Calculated properties

monoclinic RbCr₂F₆ (space group C2/m) | r2SCAN+U | V/N: 15.5 Å³ per atom